Relaxed structures from a DFT study of HI adsorbed on Al/Ir-terminated IrAl(110) precovered with 4.9 I per nm²

They can include metastable forms and reference structures, such as a clean host or a free molecule. Learned potentials proposed many of the starting structures, and made any amorphous part.

A slab (Al32HI6Ir32), relaxed in rev-vdW-DF2 with the first 32 atoms held:
71
Lattice="10.4141 0 0 -3.4714 9.8185 0 0 0 25" pbc="T T F"
Ir 0.868 1.227 6
Al 3.471 1.227 6
Ir 6.075 1.227 6
Al 8.678 1.227 6
Al 0 3.682 6
Ir 2.603 3.682 6
Al 5.207 3.682 6
Ir 7.81 3.682 6
Ir -0.868 6.136 6
Al 1.736 6.136 6
Ir 4.339 6.136 6
Al 6.943 6.136 6
Al -1.736 8.591 6
Ir 0.868 8.591 6
Al 3.471 8.591 6
Ir 6.075 8.591 6
Al 0 0 8.126
Ir 2.603 0 8.126
Al 5.207 0 8.126
Ir 7.81 0 8.126
Ir -0.868 2.455 8.126
Al 1.736 2.455 8.126
Ir 4.339 2.455 8.126
Al 6.943 2.455 8.126
Al -1.736 4.909 8.126
Ir 0.868 4.909 8.126
Al 3.471 4.909 8.126
Ir 6.075 4.909 8.126
Ir -2.603 7.364 8.126
Al 0 7.364 8.126
Ir 2.603 7.364 8.126
Al 5.207 7.364 8.126
Ir 0.885 1.205 10.213
Ir 6.1 1.212 10.23
Al 0.023 3.668 10.227
Ir 2.64 3.667 10.216
Ir 7.829 3.667 10.194
Ir -0.847 6.129 10.199
Ir 4.341 6.134 10.225
Al 6.949 6.133 10.235
Ir 0.878 8.577 10.226
Ir 6.072 8.594 10.239
Al 3.497 1.21 10.296
Al 8.695 1.214 10.283
Al 5.22 3.673 10.273
Al 1.751 6.124 10.274
Al -1.725 8.581 10.269
Al 3.477 8.582 10.303
Ir -0.727 2.424 12.28
Ir 4.496 2.397 12.341
Ir 0.952 4.787 12.263
Ir 6.204 4.875 12.269
Ir -2.528 7.258 12.27
Ir 2.677 7.255 12.349
Ir -0.779 9.699 12.325
Al 1.868 2.364 12.392
Al 7.049 2.448 12.413
Al -1.669 4.871 12.381
Al 5.212 7.344 12.426
Al 1.78 9.759 12.448
Ir 4.424 9.791 12.399
Al 3.544 4.857 12.536
Al 0.052 7.279 12.492
Al -3.399 9.78 12.498
I -0.322 3.875 14.689
I 6.59 6.378 14.659
I 1.683 0.08 14.894
I 3.937 3.289 14.897
I 1.856 7.465 14.971
I 7.77 0.234 15.14
H 8.952 1.407 15.268

A slab (Al32HI6Ir32), relaxed in rev-vdW-DF2 with the first 32 atoms held:
71
Lattice="10.4141 0 0 -3.4714 9.8185 0 0 0 25" pbc="T T F"
Ir 0.868 1.227 6
Al 3.471 1.227 6
Ir 6.075 1.227 6
Al 8.678 1.227 6
Al 0 3.682 6
Ir 2.603 3.682 6
Al 5.207 3.682 6
Ir 7.81 3.682 6
Ir -0.868 6.136 6
Al 1.736 6.136 6
Ir 4.339 6.136 6
Al 6.943 6.136 6
Al -1.736 8.591 6
Ir 0.868 8.591 6
Al 3.471 8.591 6
Ir 6.075 8.591 6
Al 0 0 8.126
Ir 2.603 0 8.126
Al 5.207 0 8.126
Ir 7.81 0 8.126
Ir -0.868 2.455 8.126
Al 1.736 2.455 8.126
Ir 4.339 2.455 8.126
Al 6.943 2.455 8.126
Al -1.736 4.909 8.126
Ir 0.868 4.909 8.126
Al 3.471 4.909 8.126
Ir 6.075 4.909 8.126
Ir -2.603 7.364 8.126
Al 0 7.364 8.126
Ir 2.603 7.364 8.126
Al 5.207 7.364 8.126
Ir 0.887 1.208 10.204
Ir 6.101 1.208 10.235
Al 0.023 3.671 10.226
Ir 2.642 3.669 10.214
Ir 7.829 3.665 10.195
Ir -0.849 6.131 10.202
Ir 4.34 6.132 10.223
Al 6.948 6.13 10.233
Ir 0.873 8.581 10.237
Ir 6.071 8.589 10.229
Al 3.5 1.212 10.3
Al 8.694 1.214 10.28
Al 5.221 3.671 10.276
Al 1.748 6.128 10.274
Al -1.721 8.58 10.267
Al 3.474 8.58 10.307
Ir -0.721 2.424 12.275
Ir 4.497 2.397 12.35
Ir 0.956 4.785 12.261
Ir 6.206 4.871 12.268
Ir 2.679 7.248 12.345
Ir -2.536 7.261 12.269
Ir -0.796 9.716 12.335
Al 1.869 2.375 12.39
Al 7.053 2.445 12.427
Al -1.668 4.873 12.381
Al 5.205 7.34 12.426
Al -3.398 9.778 12.415
Ir 4.421 9.801 12.395
Al 3.545 4.858 12.545
Al 0.041 7.285 12.513
Al 1.784 9.759 12.473
I -0.315 3.885 14.663
I 6.609 6.37 14.657
I 3.951 3.291 14.91
I 1.712 7.527 14.92
I 1.717 0.084 14.951
I 8.032 0.164 15.13
H 9.748 0.277 15.201

A slab (Al32HI6Ir32), relaxed in rev-vdW-DF2 with the first 32 atoms held:
71
Lattice="10.4141 0 0 -3.4714 9.8185 0 0 0 25" pbc="T T F"
Ir 0.868 1.227 6
Al 3.471 1.227 6
Ir 6.075 1.227 6
Al 8.678 1.227 6
Al 0 3.682 6
Ir 2.603 3.682 6
Al 5.207 3.682 6
Ir 7.81 3.682 6
Ir -0.868 6.136 6
Al 1.736 6.136 6
Ir 4.339 6.136 6
Al 6.943 6.136 6
Al -1.736 8.591 6
Ir 0.868 8.591 6
Al 3.471 8.591 6
Ir 6.075 8.591 6
Al 0 0 8.126
Ir 2.603 0 8.126
Al 5.207 0 8.126
Ir 7.81 0 8.126
Ir -0.868 2.455 8.126
Al 1.736 2.455 8.126
Ir 4.339 2.455 8.126
Al 6.943 2.455 8.126
Al -1.736 4.909 8.126
Ir 0.868 4.909 8.126
Al 3.471 4.909 8.126
Ir 6.075 4.909 8.126
Ir -2.603 7.364 8.126
Al 0 7.364 8.126
Ir 2.603 7.364 8.126
Al 5.207 7.364 8.126
Ir 0.88 1.218 10.21
Ir 6.102 1.21 10.227
Al 0.016 3.671 10.235
Ir 2.634 3.656 10.218
Ir 7.82 3.682 10.217
Ir -0.854 6.121 10.201
Ir 4.354 6.131 10.228
Al -1.722 8.583 10.226
Ir 0.896 8.57 10.203
Ir 6.073 8.596 10.238
Al 3.495 1.212 10.268
Al 8.688 1.224 10.287
Al 5.224 3.669 10.299
Al 1.758 6.117 10.266
Al 6.946 6.137 10.273
Al 3.489 8.575 10.3
Ir 4.459 2.325 12.337
Ir -0.733 2.44 12.298
Ir 0.955 4.788 12.263
Ir 6.196 4.87 12.333
Ir 2.708 7.245 12.333
Ir -2.465 7.347 12.266
Ir -0.778 9.689 12.255
Al 0.029 0.017 12.414
Al 7.025 2.442 12.425
Al -1.703 4.926 12.432
Al 0.11 7.264 12.432
Al 1.785 9.724 12.433
Ir 4.413 9.774 12.398
Al 1.85 2.353 12.47
Al 3.547 4.824 12.457
Al 5.282 7.318 12.518
I -2.063 8.873 14.647
I -0.377 3.916 14.697
I 3.47 2.58 14.894
I 5.743 5.756 14.912
I 1.832 7.5 14.94
I 7.768 0.224 15.142
H 8.912 1.436 15.253

A slab (Al32HI6Ir32), relaxed in rev-vdW-DF2 with the first 32 atoms held:
71
Lattice="10.4141 0 0 -3.4714 9.8185 0 0 0 25" pbc="T T F"
Ir 0.868 1.227 6
Al 3.471 1.227 6
Ir 6.075 1.227 6
Al 8.678 1.227 6
Al 0 3.682 6
Ir 2.603 3.682 6
Al 5.207 3.682 6
Ir 7.81 3.682 6
Ir -0.868 6.136 6
Al 1.736 6.136 6
Ir 4.339 6.136 6
Al 6.943 6.136 6
Al -1.736 8.591 6
Ir 0.868 8.591 6
Al 3.471 8.591 6
Ir 6.075 8.591 6
Al 0 0 8.126
Ir 2.603 0 8.126
Al 5.207 0 8.126
Ir 7.81 0 8.126
Ir -0.868 2.455 8.126
Al 1.736 2.455 8.126
Ir 4.339 2.455 8.126
Al 6.943 2.455 8.126
Al -1.736 4.909 8.126
Ir 0.868 4.909 8.126
Al 3.471 4.909 8.126
Ir 6.075 4.909 8.126
Ir -2.603 7.364 8.126
Al 0 7.364 8.126
Ir 2.603 7.364 8.126
Al 5.207 7.364 8.126
Ir 0.895 1.218 10.202
Ir 6.082 1.215 10.217
Al 8.693 1.217 10.235
Ir 2.609 3.677 10.229
Ir 7.824 3.678 10.215
Ir -0.854 6.112 10.219
Ir 4.347 6.132 10.225
Al -1.712 8.575 10.243
Ir 0.894 8.588 10.221
Ir 6.095 8.568 10.2
Al 3.49 1.219 10.298
Al 0.012 3.672 10.269
Al 5.212 3.677 10.258
Al 1.752 6.127 10.302
Al 6.957 6.12 10.292
Al 3.484 8.586 10.267
Ir -0.782 2.348 12.272
Ir 4.454 2.43 12.326
Ir 0.931 4.788 12.345
Ir 6.137 4.806 12.323
Ir -2.461 7.328 12.304
Ir 2.747 7.346 12.336
Ir -0.795 9.699 12.307
Ir 4.468 9.774 12.267
Al 7.008 2.407 12.392
Al 0.131 7.278 12.391
Al 5.321 7.308 12.443
Al -3.414 9.775 12.385
Al 1.825 2.369 12.454
Al -1.713 4.862 12.522
Al 3.462 4.919 12.464
Al 1.779 9.813 12.563
I 8.39 1.459 14.661
I 4.894 3.931 14.69
I -2.054 8.772 14.665
I -0.021 5.025 14.925
I 2.245 8.222 14.907
H 1.201 3.186 16.109
I 2.088 2.095 17.005

A slab (Al32HI6Ir32), relaxed in rev-vdW-DF2 with the first 32 atoms held:
71
Lattice="10.4141 0 0 -3.4714 9.8185 0 0 0 25" pbc="T T F"
Ir 0.868 1.227 6
Al 3.471 1.227 6
Ir 6.075 1.227 6
Al 8.678 1.227 6
Al 0 3.682 6
Ir 2.603 3.682 6
Al 5.207 3.682 6
Ir 7.81 3.682 6
Ir -0.868 6.136 6
Al 1.736 6.136 6
Ir 4.339 6.136 6
Al 6.943 6.136 6
Al -1.736 8.591 6
Ir 0.868 8.591 6
Al 3.471 8.591 6
Ir 6.075 8.591 6
Al 0 0 8.126
Ir 2.603 0 8.126
Al 5.207 0 8.126
Ir 7.81 0 8.126
Ir -0.868 2.455 8.126
Al 1.736 2.455 8.126
Ir 4.339 2.455 8.126
Al 6.943 2.455 8.126
Al -1.736 4.909 8.126
Ir 0.868 4.909 8.126
Al 3.471 4.909 8.126
Ir 6.075 4.909 8.126
Ir -2.603 7.364 8.126
Al 0 7.364 8.126
Ir 2.603 7.364 8.126
Al 5.207 7.364 8.126
Ir 0.891 1.216 10.216
Ir 6.111 1.196 10.207
Al 0.017 3.675 10.235
Ir 2.624 3.669 10.212
Al 5.219 3.67 10.228
Ir 7.834 3.676 10.193
Ir -0.864 6.133 10.221
Ir 4.339 6.134 10.225
Ir 0.881 8.575 10.225
Ir 6.078 8.584 10.243
Al 3.49 1.211 10.267
Al 8.705 1.209 10.274
Al 1.741 6.13 10.282
Al 6.943 6.135 10.271
Al -1.72 8.58 10.295
Al 3.49 8.573 10.304
Ir -0.732 2.424 12.279
Ir 4.498 2.403 12.268
Ir 0.936 4.789 12.283
Ir 6.133 4.79 12.262
Ir -2.531 7.271 12.332
Ir -0.726 9.756 12.32
Al 7.074 2.402 12.359
Al 3.48 4.872 12.443
Al 8.678 4.886 12.422
Ir 2.697 7.271 12.355
Al -3.373 9.787 12.434
Al 1.811 9.766 12.423
Ir 4.444 9.773 12.39
Al 1.868 2.387 12.476
Al 0.051 7.306 12.505
Al 5.265 7.29 12.539
I 4.887 3.842 14.666
I -0.382 3.949 14.686
I 2.148 0.783 14.883
I 6.989 7.308 14.932
I 1.843 7.518 14.967
I 7.712 0.332 15.117
H 8.936 1.462 15.238
